## trigonal ditantalum nitride (Ta₂N) in P-31m, vacancy-assisted K migration, substituting for Ta, as a complex with a vacant Ta site
optB86b-vdW on r²SCAN geometries results
remark: not checked against measurements
solute–vacancy binding enthalpy at 0 K (positive when the pair is bound): 1.47 eV